Compound; Symmetry; Case; Method; Remark; Result
gas-phase ligand-exchange reaction WOF₄ + SiH₂Cl₂ → WH(O)F₃ + SiHCl₂F; -; -; ωB97M-V//ωB97X-D3(BJ) (ωB97X-V for some structures); not checked against measurements; ΔH‡(298 K) relative to separated reactants on the singlet surface 71.5 kJ mol⁻¹
clean (1̄11)-oriented monoclinic ZrO₂ surface; -; "F atom (bonded to Si; F-Si 1.58 Å) of intact adsorbed SiF4, coverage 0.75 per nm²"; r2SCAN ΔSCF on r2SCAN+rVV10 geometries; "its lab check passed, but had no case like this; at best metastable, as a reacted form is lower"; F 1s BE (vs. E_vac of the adsorbate-free surface, one-point calibration to experiment) 691.41 eV
Si(100)-(2×1), with one H on each dimer atom; -; etch step (*Si)2(*SiH)SiH → the surface without it + SiH2(g) (SiH2 leaving, with its neighbour's H), 1.18 nm² cell; r2SCAN+rVV10; the saddle covers only part of the step; "Si-H distance at the transition state (a bond that the reaction forms) 1.60 Å; scissile Si–H bond length in the transition structure 2.13 Å; Si-Si distance at the transition state (a bond that the reaction breaks, shortest of 3) 2.36 Å; Si-Si distance at the transition state (a bond that the reaction breaks, longest of 3) 2.46 Å; lower bound on the magnitude of the TS imaginary frequency 483 cm^-1"
hydroxylated anatase TiO2(001), with 4.7 terminal OH per nm²; -; etch step *Ti + *OH + HI(g) → *Ti-I + H2O(g) (HI turning OH into H2O), 1.28 nm² cell; r2SCAN+rVV10; "not checked against measurements; a barrierless path may exist; a better way to the gas may need less; a higher saddle may lie on the way; the saddle covers only a later part of the step; the saddle may be that of another motion"; max_(i<j) (E_j − E_i) along the reaction path, including desorption 1.76 eV
clean (001)-oriented monoclinic HfO₂ surface; -; "surface Hf atom (bonded to 6 O; 0.9 Å below the adsorbate-free surface's top heavy atom) beside intact adsorbed trisilylamine, coverage 0.95 per nm²"; r2SCAN ΔSCF on r2SCAN+rVV10 geometries; "its lab check passed, but had no case like this; the surface is metastable, as it has a lower form; its calibration, in a metal, may not carry over; at best metastable, as a reacted form is lower; a bond of the surface opens; less sure for a transition metal in a compound"; Hf 4f7/2 BE (vs. E_vac of the adsorbate-free surface, one-point calibration to experiment) 22.21 eV
amorphous indium gallium zinc oxide with an atomic ratio of In:Ga:Zn = 2:3:1; -; "Zn atom (bonded to 5 O; 2.76 Å from the defect) at an O vacancy holding two H (charge +2; as one H on metal and a hydroxyl; the missing O was bonded to 1 In and 2 Ga; nearest metals Ga at 1.9 Å, In at 2.1 Å, Ga at 2.5 Å, In at 3.1 Å and Ga at 3.5 Å)"; DFT (r2SCAN); "such values missed their lab check; a learned potential made the glass; the sign means little, as η is near 1"; "⁶⁷Zn C_Q 16.8 MHz; quadrupolar asymmetry 0.91"
α-cristobalite SiO₂(101) surface with 4.9 single silanol groups per nm²; -; "band of the antisymmetric Ru-C stretch of CH bonded to two C and Ru (one mode per cell) at the reacting site before the step O-Ru(EtCp)* + N2H4 → O-Ru(NHNH2)* + EtCpH (earlier: Ru(EtCp)(dmpd) binds at O-H and loses dmpd as Hdmpd; dmpd = 2,4-dimethylpentadienyl), 1.6 nm² cell"; rev-vdW-DF2; "not checked against measurements; less sure, as it couples to atoms that were held"; infrared band strength per cell for out-of-plane polarisation 5.1 km/mol
the reaction N2O* → N2* + O* on Ir(111) precovered with 3.1 acac per nm²; -; 1.61 nm² cell, acac: acetylacetonate; r2SCAN+rVV10//rev-vdW-DF2; "the same calculation in rev-vdW-DF2 missed its lab check on clean surfaces' barriers; an adsorbed state may be short-lived; the layer has a lower arrangement that the search missed; the search may have missed a lower arrangement of the layer"; transition-state energy relative to the adsorbed reactant 0.04 eV
Pca2₁ HfO₂ with 6.25% Y on cation sites, compensated by vacancies on 1.56% of O sites; -; clamped to the polar phase's (111) plane at +3% biaxial strain, in its own lowest orientation, one quasi-random Hf30Y2O63 cell; HSE06 on r2SCAN+rVV10 geometries; not checked against measurements; energy referenced to the polar Pca21 film 0.0 meV per formula unit
AlN(101̄0) with each topmost Al capped by one OH and each topmost N by one H; -; etch step *NH + HBr(g) → Br (held as an anion, near the surface but with no covalent bond to it) + *NH-H (HBr splitting its H-Br bond), 0.93 nm² cell; HSE06-D3(BJ)//r2SCAN+rVV10; the surface is metastable, as it has a lower form; "calculated initial thin-slab band gap including surface states 5.85 eV; highest occupied level of the slab relative to the vacuum level before reaction -7.55 eV; lowest unoccupied level of the slab relative to the vacuum level before reaction -1.69 eV"
CdTe; F-43m; in compression along [110], other stresses relaxed; DFT (r2SCAN); -; "stiffness of the softest long-wavelength acoustic mode at 8% compressive strain 2.8 GPa; stiffness of the softest long-wavelength acoustic mode at 10% compressive strain 1.1 GPa"
a free-standing (-111) film of 6 cation layers cut from monoclinic (P21/c) Hf0.5Zr0.5O2; -; Hf and Zr in alternate planes, with 2 H2O taken up on each face, doped with 1 Si for Hf per 44 Å² cell, dopants in the second cation layer at the face with the higher vacuum level before doping; LDA on r2SCAN+rVV10 geometries; not checked against measurements; Si solution energy E_sol (α-cristobalite as source, monoclinic HfO₂ as by-product) 1.455 eV per Si
low-density amorphous InGaZnO₄ (5.24 g/cm³); -; "O atom (bonded to 1 In, 1 Ga and 1 Zn; 3.02 Å from the defect) at an O vacancy with one H 2.8 Å away (charge -1; as H on metal; the missing O was bonded to 2 Ga and 2 Zn; the metals nearest to the vacant site are Ga at 1.5 Å, Ga at 1.6 Å, Zn at 2.5 Å, Zn at 2.8 Å and Ga at 3.6 Å)"; DFT (r2SCAN); "such values missed their lab check; a learned potential made the glass; metals trap two of the electrons, and in HSE06 such forms are almost never as stable as charge +1; the sign means little, as η is near 1"; "¹⁷O NMR quadrupolar coupling parameter C_Q -4.22 MHz; quadrupolar asymmetry 0.95"
gas-phase ion-pair formation e⁻ + Ir(iPr-amd)(C2H4) → Ir(iPr-amd)⁻ (rearranged) + C2H4⁺ + e⁻; -; iPr-amd: N,N'-diisopropylacetamidinato; PBE0-D3(BJ)//ωB97X-D3(BJ); "not checked against measurements; includes a large, rough spin-orbit shift; a ground state's spin is unsure"; thermochemical threshold at 0 K 12.18 eV
the reaction CHCHCCH* → C2H2* + CHC* on Al-terminated NiAl(100); -; -; r2SCAN+rVV10//rev-vdW-DF2; not checked against measurements; ΔE of reaction with adsorbates at infinite separation 0.16 eV
amorphous-phase Si₂N₂O; -; reaction Si-N + HCl → Si-Cl + H-N of one molecule with one Si-N bond, at one 1.72 Å bond picked as typical, with the attacked Si bonded to 4 N, and the leaving N to 3 Si at angles of 118° and 128° to the bond; PBE0-D3(BJ) on r2SCAN+rVV10 geometries; a learned potential made the glass; calculated zone-center band gap of the bare supercell before adding the molecule 4.96 eV
amorphous In-Ga-Zn oxide (In:Ga:Zn = 1:3:6); -; "O atom (neighbours Ga at 1.86 Å (which has 4 O), Ga at 1.89 Å (4 O), In at 2.17 Å (7 O); 3.36 Å from the defect) at an O vacancy (charge +2; the missing O was bonded to 1 Ga and 2 Zn; nearest metals Zn at 2.3 Å, Zn at 2.4 Å, Zn at 2.9 Å, Ga at 3.0 Å and Ga at 3.1 Å)"; DFT (r2SCAN); "such values missed their lab check; a learned potential made the glass; includes a lasting rearrangement of the glass"; "¹⁷O NMR quadrupolar coupling parameter C_Q 4.54 MHz; quadrupolar asymmetry 0.60"
aqueous H₂O₂ etch step on an oxidized Zr nitride surface (cluster ZrF₃-NH₂, Zr-N bond broken, O-O bond kept); -; 3 further explicit waters, etchant at 1 mol/L, a path on which the metal first binds the new group; ωB97M-V/C-PCM//B3LYP-D4; "this method missed its lab check; the change with temperature is unreliable; the metal has fewer neighbors than in many solids, so may react far more easily than its film; the metal may hold too few waters; ωB97M-V's barriers on metals are below measured ones"; log10(k_Eyring/s⁻¹) per bond at 80 °C with 1 mol/L etchant 5.9
hexagonal pentatitanium trisilicide; P6₃/mcm, No. 193; point defect Clᵢ, under 1 bar of Cl2, if no compound forms; r2SCAN+rVV10 on rescaled r2SCAN geometries; "not checked against measurements; beyond the dilute limit, so only a formal value"; "common logarithm of the equilibrium Cl-to-host atom ratio in solid solution at 100 °C 20.5; common logarithm of the equilibrium Cl-to-host atom ratio in solid solution at 400 °C 8.9; common logarithm of the equilibrium Cl-to-host atom ratio in solid solution at 800 °C 3.5"
amorphous-phase SrTiO₃; -; reaction Ti-O + NH3 → Ti-NH2 + H-O of one molecule with one Ti-O bond, at one 1.77 Å bond picked for a low transition state, with the attacked Ti bonded to 5 O, and the leaving O to 1 Ti and 3 Sr at angles of 91°, 100° and 147° to the bond, in the product; r2SCAN+rVV10; "a learned potential made the glass; other bonds change too; the attacked bond doesn't fully break"; "Bader atomic charge Q of the attacked titanium centre 2.24 e; Bader charge on the leaving O atom -1.37 e; AIM charge on the nitrogen atom from the reactant molecule -1.44 e; transferred-H Bader charge 0.59 e"
gaseous SnMe3(SiH3); -; name: trimethyl(silyl)tin; binary-encounter-Bethe (BEB) theory on G0W0 levels//ωB97X-D3(BJ); not checked against measurements; "total ionization cross section at an incident electron energy of 10 eV 0.0965 Å²; total ionization cross section at an incident electron energy of 12 eV 1.05 Å²; total ionization cross section at an incident electron energy of 15 eV 3.40 Å²; total ionization cross section at an incident electron energy of 20 eV 8.30 Å²; total ionization cross section at an incident electron energy of 30 eV 14.6 Å²; total ionization cross section at an incident electron energy of 50 eV 18.7 Å²"
gas-phase dissociative ionization e⁻ + S(OH)(OtBu) → S(OtBu) + OH⁺ + 2 e⁻; -; -; CCSD(T)//ωB97X-D3(BJ); not checked against measurements; thermochemical threshold at 0 K 16.00 eV
4H-carborundum; -; C_Si-Cl_C complex, 4H polytype, charge 0, spin 1/2, on the hexagonal site of C and the quasi-cubic site of Si, about Cs symmetry, nucleus: Si with 4 C at 1.88 to 1.91 Å and 1 Si at 2.65 Å, 2.65 Å from the atom with the most spin, mean of 2 alike; DD-PBE0 on HSE06 geometries; the isotropic part lacks core polarization; "²⁹Si a_iso -21.3 MHz; anisotropic ²⁹Si hyperfine constant b (A∥ = a + 2b) -1.30 MHz"
cubic BN (F-43m) with Se on 6.25% of the N sites (5.3×10²¹ cm⁻³); -; periodic array of neutral dopants, at the undoped r2SCAN lattice, no spin-orbit coupling; LAK on r2SCAN geometries; the same calculation in HSE06 missed its lab check; "optical effective mass of electrons m*_opt 0.487 m0; intraband plasma frequency 3.88 eV"
bare cubic TaN(100), distorted; -; "C atom (bonded to 3 H and N; one of 4 alike) of intact adsorbed Hf(NEtMe)4, coverage 0.65 per nm²"; r2SCAN ΔSCF on r2SCAN+rVV10 geometries; "its lab check passed, but had no case like this; the thin slab distorts; the surface is metastable, as it has a lower form; the slab is probably too thin, so it may be 0.4 eV off; the hole is probably overscreened in this small cell"; BE(C 1s) relative to the Fermi edge with single-line experimental calibration 286.29 eV
a shorted capacitor of polar (Pca21) Hf0.5Zr0.5O2 (001) between Ta-ended TaN(111) electrodes; -; 8 cation planes thick, ordered alloy, rock-salt TaN strained to fit the film, abrupt single-domain model, polarization counted from cubic fluorite, with 1/2 O removed and 1/2 F added for each outermost cation at its top interface, polarized away from the top interface; r2SCAN+rVV10; "not checked against measurements; an electrode reconstructed in the reference capacitor"; top-interface n-type SBH change from its stoichiometric value 0.19 eV
N(ads) on Mo(110) with an existing CO coverage of 10.7 nm⁻²; -; 1.12 nm² cell; rev-vdW-DF2; this method missed its lab check on clean surfaces; "E_f (vs. NH₃(g), H₂(g)) 0.00 eV; change in adsorption energy relative to the clean surface (positive = weaker binding) 0.94 eV"
OsAl; Pm-3m; Ag on Os's site; DFT (r2SCAN); -; "q_Bader(Ag) -0.92 e; local magnetic moment on Ag 0 μB; trace of the relaxation volume tensor 3.4 Å^3; closest Ag-Al contact 2.68 Å; closest Ag-Os contact 2.99 Å"
tetragonal Ta₄N₅; I4/m, No. 87; point defect Mnᵢ; optB86b-vdW on r2SCAN geometries; not checked against measurements; dissolution energy of Mn, referenced to bulk Mn 1.62 eV
S absorbed interstitially beneath the Ni-terminated (100) surface of δ-phase Ni₂Si; -; axes b < a < c, 1.9 S atoms/nm², most stable site 2.15 to 4.3 Å deep; RPBE on rescaled rev-vdW-DF2 geometries; "the same calculation in rev-vdW-DF2 missed its lab check on pure metals; the clean slab may be magnetic; a host atom moved far off its site; metastable, as a structure with a displaced host atom lies over 1 eV lower"; E_abs(S) relative to gas-phase H₂S minus H₂ (negative = energetically favorable) 4.24 eV
subsurface interstitial F under the Si-terminated Mo3Si(110) surface; -; the most weakly bound atom of an adsorbed layer of 10.3 F atoms/nm² (7 per cell), with the others left on the surface, most stable site 2.15 to 4.3 Å deep; rev-vdW-DF2; -; "wavenumber ν̃ of the lowest of three localised fluorine vibrations in a static lattice 329 cm^-1; second lowest of the three F normal-mode frequencies in a rigid host 419 cm^-1; ν_max(F) (highest of 3 modes, fixed host) 460 cm^-1"
diamond-cubic germanium; -; P_Ge-V_Ge complex, at the measured lattice, charge 0, spin 1/2, about Cs symmetry, nucleus: Ge with 3 Ge at 2.47 to 2.56 Å, 3.51 Å from the atom with the most spin, mean of 2 alike; PBEsol on HSE06 geometries; "probably depends on the cell's size; sensitive to the k-mesh; the isotropic part lacks core polarization"; "isotropic component of the germanium-73 hyperfine tensor -24.1 MHz; uniaxial part (A∥ − A_iso)/2 of the Ge-73 hyperfine tensor -1.47 MHz"